Simulation summary

r2SCAN gives the (100) surface of Cu2ZnSiTe4 [I-4] a surface energy of 0.6 J/m². r²SCAN+rVV10 gives the (0001) facet of ilmenite-type magnesium titanium trioxide a surface energy of 1.4 J/m². r2SCAN gives the (101) facet of Lu<sub>2</sub>SrS<sub>4</sub> [No. 62] a surface energy of 0.8 J/m². r²SCAN+rVV10 predicts that the (100) facet of CsI<sub>2</sub>F [No. 123] has a surface energy of 0.2 J/m². r²SCAN+rVV10 gives the (11-1) surface of CdC2O4 [P21/c] a surface energy of 0.5 J/m². r2SCAN predicts that the (001) facet of tetragonal iron hemiboride has a surface energy of 2.8 J/m². r2SCAN gives the (110) facet of Zr<sub>8</sub>ZnN<sub>4</sub> [No. 87] a surface energy of 1.9 J/m². r2SCAN predicts that the (10-11) surface of NaCaP [P-62m] has a surface energy of 0.7 J/m². r2SCAN predicts that the (20-1) facet of HgAg<sub>2</sub>GeSe<sub>2</sub>S<sub>2</sub> [No. 5] (remark: perhaps lowered by a distortion) has a surface energy of 0.3 J/m². r2SCAN gives the (10-11) facet of Ru<sub>6</sub>ScP<sub>4</sub> [No. 187] a surface energy of 2.1 J/m². r2SCAN predicts that the (11-20) facet of ZnMgTeSe [No. 160] has a surface energy of 0.4 J/m². r²SCAN+rVV10 predicts that the (130) facet of Ag<sub>2</sub>TeS<sub>3</sub> [No. 9] (remark: perhaps lowered by a distortion) has a surface energy of 0.5 J/m². r2SCAN predicts that the (111) surface of CrAl3 [I4/mmm] has a surface energy of 1.5 J/m². r2SCAN predicts that the (310) surface of Ni3Sn7 [Im-3m] (no spin) has a surface energy of 0.3 J/m². r²SCAN+rVV10 gives the (010) facet of Hg<sub>2</sub>YTe [No. 63] a surface energy of 0.7 J/m². r2SCAN predicts that the (111) facet of PdSbAs [No. 198] has a surface energy of 1.0 J/m². r2SCAN gives the (310) facet of W<sub>4</sub>Ta<sub>5</sub> [No. 139] a surface energy of 3.4 J/m². r2SCAN predicts that the (20-1) facet of thortveitite-type YPS has a surface energy of 1.2 J/m². r2SCAN predicts that the (110) facet of cubic pyrochlore calcium pyroniobate has a surface energy of 1.4 J/m². r2SCAN predicts that the (210) facet of Mg<sub>4</sub>TeS<sub>3</sub> [No. 221] has a surface energy of 0.4 J/m². r²SCAN+rVV10 gives the (201) facet of olivine cadmium orthogermanate a surface energy of 1.2 J/m². r²SCAN+rVV10 gives the (30-32) facet of GaMg<sub>6</sub>Ge<sub>2</sub> [No. 189] a surface energy of 0.9 J/m². r²SCAN+rVV10 gives the (11-20) surface of wurtzite CdTe [P63mc] a surface energy of 0.3 J/m². r²SCAN+rVV10 predicts that the (0001) facet of Bi<sub>3</sub>In<sub>3</sub>Zr<sub>10</sub> [No. 189] has a surface energy of 1.5 J/m².